DFT results

## Fe2Sr3O5 (No. 71)
r2SCAN+U results
magnetization M: 0.00 μB per atom

## SrAu4Al8Si (P4mm)
r2SCAN meta-GGA results
shear modulus μ: 48.9 GPa
Young's modulus: 127 GPa
Poisson's ratio σ: 0.30
density: 7.04 g/cc
B: 103 GPa
universal anisotropy factor A_U: 0.21

## Sc5SeS4 (R-3m)
r2SCAN meta-GGA results
ρλ along the worst axis: 16.0 ×10⁻¹⁶ Ω m²

## Ba2CuO2F (R-3m)
r2SCAN meta-GGA results
shear modulus μ: 14.0 GPa
Young's modulus: 38.3 GPa
Poisson's ratio σ: 0.37
density: 5.01 g/cc
B: 45.5 GPa
universal anisotropy factor A_U: 0.40